Calculated properties

The etch step (*Ge)2GeCl2 → the surface without it + GeCl2(g) (GeCl2 leaving; once the site has reacted with 1 HCl) on Si0.5Ge0.5(100)-(2×1), with one Cl on each dimer atom (at the Ge that starts bonded to Cl at 2.17, Cl at 2.18, Ge at 2.45 and Ge at 2.46 Å, whose 2.45 Å bond breaks, whose 2.46 Å bond breaks, 1.22 nm² cell) was studied in transition-state theory on rev-vdW-DF2//r²SCAN+rVV10 (remark: r2SCAN+rVV10 missed its lab check on barriers; includes the strain of a crowded layer; one random arrangement of the alloy; the products lie above the transition state), where its common logarithm of the barrier-crossing rate coefficient in s⁻¹ at 25 °C equals -1.3, its common logarithm of the barrier-crossing rate coefficient in s⁻¹ at 250 °C equals 5.5 and its common logarithm of the barrier-crossing rate coefficient in s⁻¹ at 600 °C equals 9.2. Ti(Ga) in CuAu-type InGaAs₂ (spin magnetic moments of 0 and 1 μB in charge states +1 and 0, respectively) was studied in HSE06 + one-dimensional multiphonon theory (remark: other routes probably dominate; such values missed their lab check badly, and real capture can be far faster), where its direct MPE hole capture cross section at 150 K (initial charge 0) equals 1.1e-18 cm², its direct MPE hole capture cross section at 450 K (initial charge 0) equals 4.4e-19 cm², its direct multiphonon hole capture coefficient at 300 K for the defect in charge state 0 equals 1.1e-11 cm³/s and its activation energy of the hole capture cross section near 300 K for charge state 0 equals -0.02 eV. The band of the bend of CH bonded to two C and Ru (mixed with the C-C stretch of CH bonded to two C and Ru; the 4th highest in wavenumber of 6 such; 2 modes per cell) at the reacting site after the step RuCp2 → Ru(C5H5)* + C5H5* on Ir(111) covered by a quarter monolayer of fcc-hollow O in a (2×2) structure (1.0 nm² supercell) was studied in rev-vdW-DF2 (remark: not checked against measurements; the product may have lower forms), where its infrared intensity per cell for polarization perpendicular to the surface equals 1.1 km/mol. An O atom (bonded to 2 Ga and 1 Zn; 3.12 Å from the defect) at an O vacancy (charge +2; the missing O was bonded to 2 Ga and 2 Zn; nearest metals Ga at 2.1 Å, Zn at 2.2 Å, Ga at 2.4 Å, Ga at 3.5 Å and Zn at 3.5 Å) in a-GaZnO (Ga:Zn = 2:1) was studied in DFT (r2SCAN) (remark: not checked against measurements; a learned potential made the glass; includes a lasting rearrangement of the glass; without the cell's charged background, about 0.2 eV higher per unit of positive charge; with the core hole its sign may differ), where its O 1s binding energy shift in the initial-state approximation, relative to the O mean in the pristine film equals -0.31 eV and its initial-state O 1s core-level binding energy shift relative to the same atom in the defect-free structure equals 0.20 eV. Rh in place of one Ni atom 3.8 Å below the Ni-terminated δ-Ni2Si(100) surface (axes b < a < c) was studied in RPBE on rescaled rev-vdW-DF2 geometries (remark: the same calculation in rev-vdW-DF2 missed its lab check on pure metals; the clean slab may be magnetic), where its substitution energy of Rh for Ni relative to solid Rh and ferromagnetic bulk Ni equals -0.25 eV. An In atom (bonded to 5 O; 3.90 Å from the defect) at an O vacancy holding two H (charge +2; as one H on metal and a hydroxyl; the missing O was bonded to 2 In, 1 Ga and 1 Zn; nearest metals In at 2.2 Å, Zn at 2.2 Å, In at 2.3 Å, Ga at 2.3 Å and In at 3.4 Å) in amorphous phase of In-Ga-Zn-O with 5:1:3 cation stoichiometry was studied in DFT (r2SCAN) (remark: not checked against measurements; a learned potential made the glass; without the cell's charged background, about 0.2 eV higher per unit of positive charge; with the core hole its sign may differ), where its In 1s binding energy shift in the initial-state approximation, relative to the In mean in the pristine film equals 0.33 eV and its initial-state In 1s core-level binding energy shift relative to the same atom in the defect-free structure equals 0.10 eV. Pd(As) in monoclinic diarsenic triselenide (Wyckoff site 4e with 3 Se neighbors at an average distance of 2.42 Å, under the growth conditions most favorable to the defect, Δμ_Pd = -0.87 eV and Δμ_As = -0.27 eV relative to the elemental phases) was studied in r²SCAN+rVV10 with HSE06 band edges (remark: not checked against measurements), where its energy of defect formation with the Fermi level at the gap centre equals 1.50 eV. A Zn atom (bonded to 4 O; 3.91 Å from the defect) at interstitial H (charge -1; as H on metal; nearest metals Ga at 1.6 Å, Ga at 1.8 Å, Ga at 2.8 Å, In at 3.0 Å and Ga at 3.2 Å) in amorphous phase of In-Ga-Zn-O with 1:2:1 cation stoichiometry was studied in LAK on r²SCAN geometries (remark: such values missed their lab check; a learned potential made the glass; usually not the lowest form at this charge), where its electric quadrupole interaction constant C_Q(⁶⁷Zn) equals -18.1 MHz. Within rev-vdW-DF2 on r²SCAN+rVV10 geometries, one N2 molecule in amorphous Ga2O3 (at one cell's lowest site, centred 2.19 Å from the nearest atom of the undisturbed glass, closest contact N to O 2.51 Å) (remark: not checked against measurements; a learned potential made the glass; bonds of the glass change) is found to have a dissolution energy (referenced to the free gas, negative if favorable) of 1.12 eV. the splitting of surface-bound SiCl₃ into surface-bound SiCl₂ and one chlorine adatom on the molybdenum/silicon-terminated (110) face of tetragonal MoSi₂ was studied in harmonic transition-state theory on optB88-vdW//rev-vdW-DF2 (remark: the same calculation in rev-vdW-DF2 missed its lab check on barriers), where its log10(k_rev/s⁻¹) at 300 °C, per site at unit coverages equals 10.9. the first transition state of Al-P bond breaking in the aqueous etching of AlP by HF (modeled with the Al(OH)₂(H₂O)-PH₂ cluster) (3 further explicit waters, etchant at 1 mol/L, a path on which the metal first binds the new group; at this point: Al-F forms and 3 H transfers) was studied in B3LYP-D4/C-PCM, where its interatomic distance r(Al-P) for the bond to the departing group equals 2.361 Å, its imaginary frequency (absolute value) equals 64 cm^-1, its forming Al–F bond distance equals 2.676 Å and its entering group–reaction centre–leaving group angle equals 80 degrees. an O vacancy near the interface of amorphous Al2O3 on amorphous SiO2 (6.1 Å into the amorphous SiO2 from interface 1, total charge 0, reaction: among the atoms of Si-Si + H2O, a step that breaks O-H and forms Si-H) was studied in hybrid DFT (HSE06) (remark: one path at one site in one model; may include a change elsewhere in the stack; the start is hardly a minimum; not checked against measurements), where its IS energy referenced to the separated reactants, neutral site and gas-phase H₂O equals -0.34 eV. Within DFT (r2SCAN), the Al(Hf)-Cuᵢ complex in monoclinic hafnium(IV) oxide [No. 14] (charge 0, atom: Al with 5 O at 1.79 to 2.04 Å and 1 Cu at 2.42 Å, part of the defect) is found to have a QTAIM atomic charge of Al in the ground state of 2.50 e. Within transition-state theory with Eckart tunneling on PBE0-D3(BJ)//ωB97X-D3(BJ), the gas-phase abstraction Rh(C2H4)2(acac) + Br → Rh(CH3C(O)CHC(CH2)O)(C2H4)2 + HBr (acac: acetylacetonate) (remark: not checked against measurements; the pair may be trapped as a complex) is found to have a log10 rate constant (cm3 molecule-1 s-1, 100 °C, high-P limit) of -13.4, a log10 rate constant (cm3 molecule-1 s-1, 200 °C, high-P limit) of -13.0, a log10 rate constant (cm3 molecule-1 s-1, 300 °C, high-P limit) of -12.7 and a log10 rate constant (cm3 molecule-1 s-1, 400 °C, high-P limit) of -12.5. near-interface oxygen vacancy in a-ZrO₂/a-Al₂O₃ (5.4 Å into the amorphous ZrO2 from interface 1, total charge 0, reaction: the O vacancy + H2 → 2 H on its cations) was studied in DFT (r2SCAN) (remark: one path at one site in one model; the H2 is bound to the site; not checked against measurements), where its energy of the reaction-path end point relative to the neutral site and H₂ at infinite separation equals -1.54 eV. Within harmonic transition-state theory on r²SCAN+rVV10//rev-vdW-DF2, the elementary step SiH₃CH₃(ads) → CH₃(ads) + SiH₃(ads) on MnP-structured RhSi(011) (cell axes b < a < c) terminated by Si, at Si precoverage of 12.6 nm⁻² (1.58 nm² surface supercell) (remark: the same calculation in rev-vdW-DF2 missed its lab check on clean surfaces' barriers; the search may have missed a lower arrangement of the layer) is found to have a log10(k_f/s⁻¹) at 200 °C of -6.0, a log10(k_f/s⁻¹) at 300 °C of -3.0, a log10(k_f/s⁻¹) at 400 °C of -0.9, a log10(k_rev/s⁻¹) at 300 °C, per site at unit coverages of -11.4 and a common logarithm of the reaction probability per molecule striking the surface from the gas at 300 °C of -15.1.